Formula & Symmetry & System & Theory & Remark & Result \\
\hline
amorphous HfO2 with 6.7 OH per nm² & - & reaction OH* + BuCCH → C6H9* + H2O (BuCCH = 1-hexyne), 1.19 nm² cell & r²SCAN+rVV10 & this method missed its lab check on barriers; one patch of a glass that a learned potential made & activation energy E_a referenced to the adsorbed state 1.02 eV; E_TS − E(separated reactants) 0.02 eV \\
the aqueous cleavage of the Si-H bond of Si(SiH3)(CH3)(OH)-H (a cluster model of silicon with carbon) by F⁻ & - & 3 further explicit waters, etchant at 1 mol/L, associative path & B3LYP-D4/C-PCM & this method missed its lab check & ΔG at 25 °C from the lower to the upper of the two points defining the ωB97M-V barrier 102.1 kJ mol⁻¹ \\
reaction Ru(CH2CHCHCH2)(PhEt)* → Ru(PhEt)* + CH2CHCHCH2* on Ru(0001) precovered with 0.6 PhEt per nm² & - & 1.59 nm² cell, PhEt: ethylbenzene & RPBE//rev-vdW-DF2 & DFT didn't follow the whole path; the reactant is unbound in this method, so this means little & activation energy from the adsorbed reactant 0.28 eV \\
BBr2 + SiH3Br abstraction channel of the gas-phase BBr3 + SiH3 reaction & - & - & PBE0-D3(BJ)//ωB97X-D3(BJ) & the same calculation in ωB97M-V missed its lab check on activation energies; the saddle lies below the separated products & Δ‡H at 298 K (doublet PES, referenced to separated reactants) 14.7 kJ mol⁻¹ \\
CH2CHCHCHCHCH ring adsorbed on the silicon-terminated (210) face of TiSi (axes ordered b < c < a) & - & - & rev-vdW-DF2 & - & sum of net atomic Bader charges over the adsorbate -1.22 e; ΔΦ_ads at an area of 0.97 nm² per adsorbate -0.51 eV; wavenumber of the stiffest harmonic adsorbate mode 3091 cm^-1 \\
amorphous In-Ga-Zn oxide (In:Ga:Zn = 5:1:3) & - & Zn atom (neighbours O at 1.92, 1.95 and 1.98 Å; H at 1.74 Å; nearest metal In at 3.21 Å; 1.74 Å from the defect) at an O vacancy holding two H (charge 0; as two H on metals; the missing O was bonded to 3 In and 1 Zn; nearest metals In at 2.0 Å, In at 2.5 Å, Zn at 2.5 Å, In at 2.7 Å and In at 2.8 Å) & HSE06 on r²SCAN geometries & such values missed their lab check; a learned potential made the glass; includes a lasting rearrangement of the glass; the sign means little, as η is near 1 & ⁶⁷Zn quadrupolar coupling constant C_Q -15.4 MHz; asymmetry parameter η of the electric field gradient tensor 0.85 \\
the aqueous equilibrium [Cu(C2H3N3)(H2O)5]²⁺ ⇌ [Cu(C2H2N3)(H2O)5]⁺ + H⁺ & - & ligand, in any protonation state: 1,2,4-triazole & ωB97M-V/SMD//B3LYP-D4 with no outer waters and a literature proton hydration energy & this method missed its lab check; the method's mean absolute error on like measurements is 4.1 log units & acidity constant pK_a at 25 °C 3.9; ΔG° of reaction at 25 °C 22.1 kJ mol⁻¹ \\
bare rutile TiO2(110) & - & reaction Ti(OCH3)2* + CH3OH(g) → Ti(OCH3)3* + H* (on O) at a top Ti atom (originally bonded to 5 O), 1.15 nm² cell & ωB97M-V//r²SCAN+rVV10 & not checked against measurements; a state may be metastable; sensitive to the slab's thickness; the last uptake includes an O atom's return to its site & ligand uptake energy (negative = exothermic) -1.69 eV \\
MgO & Fm-3m & vacancy of Mg next to interstitial H, charge +1, spin 1, about Cs symmetry & r²SCAN on HSE06 geometries & HSE06, which gave the structure, may spread the hole too far & total hydrogen spin population 0.00 electrons; total magnesium spin population -0.05 electrons; total oxygen spin population 2.05 electrons \\
gaseous Ti(OMe)3 & - & name: trimethoxotitanium & ωB97M-V without VV10//ωB97X-D3(BJ) & not checked against measurements & isotropic static electronic polarizability 13.9 Å³ \\
a-In–Ga–Zn–O with cation ratio In:Ga:Zn = 4:1:1 & - & Ga atom (with a share of the trapped electrons; neighbours O at 1.94, 1.95, 1.97 and 2.19 Å; nearest metal In at 2.81 Å; 1.69 Å from the defect) at an O vacancy holding one H (charge -1; as H on metal; the missing O was bonded to 3 In and 1 Zn; nearest metals Ga at 1.7 Å, In at 1.7 Å, In at 2.5 Å, In at 2.9 Å and Zn at 3.2 Å) & r²SCAN ΔSCF & not checked against measurements; a learned potential made the glass; metals trap two of the electrons, and in HSE06 such forms are almost never as stable as charge +1; without the cell's charged background, about 0.2 eV higher per unit of positive charge & ΔE_B(Ga 2p) with respect to the pristine-film Ga average -0.42 eV \\
amorphous In-Ga-Zn oxide (In:Ga:Zn = 1:1:2) & - & O atom (bonded to 2 In and 2 Zn; 3.68 Å from the defect) at an O vacancy holding two H (charge +2; as one H on metal and a hydroxyl; the missing O was bonded to 3 In and 1 Zn; nearest metals Zn at 1.9 Å, In at 2.0 Å, In at 2.3 Å, In at 2.9 Å and Zn at 3.7 Å) & DFT-r2SCAN & such values missed their lab check; a learned potential made the glass & ¹⁷O quadrupolar coupling constant C_Q -2.41 MHz; asymmetry parameter η of the electric field gradient tensor 0.18 \\
HF attack on a SiH(GeH3)(SiH3)-GeH3 cluster representing SiGe with Si–Ge bond rupture in aqueous medium & - & with 3 extra explicit water molecules and 1 M etchant, via an associative route other than the lowest route identified & LC-ωPBE-D3(BJ)/SMD//B3LYP-D4 & this method missed its lab check; ωB97M-V's barriers for Ge and SiGe are far above those from measured etch rates & activation free energy at 25 °C (largest rise from the reactants or any earlier minimum) 119.9 kJ mol⁻¹ \\
amorphous InGaZnO4 (cooled at 270 K/ps) & - & Ga atom (neighbours O at 1.83, 1.83 and 1.88 Å; nearest metal Zn at 2.83 Å; 1.61 Å from the defect) with the most spin in its sphere at an O vacancy (charge +1; the missing O was bonded to 1 In, 1 Ga and 2 Zn; nearest metals Ga at 1.6 Å, Zn at 2.1 Å, In at 2.3 Å, Zn at 2.7 Å and Ga at 3.4 Å) & HSE06 on r²SCAN geometries & not checked against measurements; a learned potential made the glass; the structure isn't a minimum in HSE06; this method's Ga and In couplings were 30 to 70% too small in two measured radicals; the isotropic part lacks core polarization; this form is never the stable one in HSE06 & Fermi contact term of the ⁶⁹Ga nucleus 1739 MHz; principal hyperfine parameter A_ii(⁶⁹Ga), smallest by absolute value 1668 MHz; ⁶⁹Ga hyperfine principal value (intermediate in magnitude) 1670 MHz; principal value of A(⁶⁹Ga) with the largest magnitude 1879 MHz \\
amorphous Si36O75H6 cell representing SiO2 with one OH per six silicon atoms & - & reaction Si-O + HF → Si-F + H-O of one molecule with one Si-O bond, a single typical 1.61 Å bond between the attacked Si (bound to 4 O) and the leaving O (bound to 2 Si, bond angle 156°) & r²SCAN+rVV10 & the glass is a bond-switching model; rough, as the saddle's unstable mode wasn't resolved; the attacked bond doesn't fully break & zero-point energy correction to the transition-state energy relative to the free gas and the empty glass 0.05 eV \\
interstitial O in amorphous In2O3 & - & - & HISS & a learned potential made the glass; not checked against measurements, and a related check on crystals missed & site-to-site variation (standard deviation) of the 0/-2 defect level 0.34 eV; width (standard deviation) of the distribution over sites of VBM-referenced (0/-2) transition levels 0.38 eV \\
Ru2Al3 & #139 & one N atom captured by the Al monovacancy, lowest-energy Al site, N coordinated by 1 Al and 4 Ru & DFT-r2SCAN & not checked against measurements & interstitial N–vacancy binding energy without zero-point correction (positive = attractive) 0.69 eV; E_bind(N_i–vacancy) incl. ZPE (attraction positive) 0.71 eV \\
N dopant at the O site of amorphous Ga-Zn-O with cation ratio Ga:Zn = 1:1 & - & O site, d(O–Ga) = 1.84, 1.86 Å and d(O–Zn) = 1.94 Å in the pristine structure, E_F = E_CBM, chemical potentials from ½N2 and ½O2 & HSE06 (relaxed in HSE06) & a learned potential made the glass; not checked against measurements, and a related check on crystals missed; one site in one model & energy required to form the defect in charge state +1 5.96 eV; energy required to form the defect in charge state 0 4.53 eV; energy required to form the defect in charge state -1 3.72 eV \\
Cu substituting for Al at the Σ3 (112)[1-10] symmetric tilt grain boundary in CsCl-type NiAl & - & boundary loaded with 4.98 solute atoms per nm² & LAK + Landauer transport & the same calculation in r2SCAN missed its lab check on pure metals' clean boundaries; may not be converged & change in specific resistance relative to the clean grain boundary 0.131 fΩ m²; area-specific resistance 0.437 fΩ m²; R̄ 31.4 %; Landauer–Büttiker conductance per unit area 0.7176 ×10¹⁵ S/m² \\
Si2N2O & #36 & Zn_{Si} center, spin magnetic moments of 2 and 1 μB in charge states 0 and -1, respectively, metastable in charge state -1 & DFT-HSE06 & the carrier changes its orbital on the way; such barriers missed their lab check, and real ones can be far lower & non-radiative hole-capture barrier by Marcus theory, starting from charge state -1 0.06 eV \\
methylated amorphous SiO2 (a model of SiOCH), with 2.8 Si-CH3 and 1.4 OH per nm² & - & tricarbonyl(trimethylenemethane)ruthenium adsorbed on a full inhibitor layer of bis(dimethylamino)dimethylsilane (bound by SiMe2(NMe2)2 + H* → SiC4H12N* + C2H7N; 0.7 per nm²), 1.45 nm² cell, gas at 10 Pa & transition-state theory on optB88-vdW//r²SCAN+rVV10 & not checked against measurements; one patch of a glass that a learned potential made; the slab may have a lower form; with estimated vibrations & log10 of the equilibrium site occupancy (fraction of sites) by the intact molecule at 250 °C, neglecting reactions -6.8 \\
dicobalt hexacarbonyl tert-butylacetylene adsorbed on bare NiSi(010), in the setting Pnma, whose b is the shortest axis & - & intact molecule, surface coverage 0.44 nm^-2 & vdW-DF2 & not checked against measurements; may include a relaxation of the slab itself; partly dissociated, with a bond stretched by over 18%; the thin slab distorts; the surface is metastable, as it has a lower form; a bond of the surface opens & adsorption energy (negative if bound) -1.07 eV \\
w-Ga0.75Sc0.25N:Al with Al at 33.3% of cation sites & - & stress-free, Ga20Al16Sc12N48 SQS supercell, one configuration & DFT-PBEsol & not checked against measurements & static relative permittivity ε_r normal to c at constant strain 10.35; ε_∥(0) for E ∥ c at fixed strain 13.08 \\
orthorhombic Pca2_1 HfO2 with Y and Ce on 12.5% and 6.25% of the cation sites and compensating V_O on 3.12% of the O sites & - & zero stress, single Hf26Y4Ce2O62 SQS, homogeneous polarization switching via Pbcm, O ions crossing the cation planes & DFT-r2SCAN & not checked against measurements; the polar phase is strongly distorted & activation barrier for ferroelectric switching 219.0 meV per formula unit; ΔE between final and initial polarization states, E_final − E_initial, with dopants kept on their original sites 13.2 meV per formula unit; P_s along c (ΔP/2) 81.7 μC/cm2 \\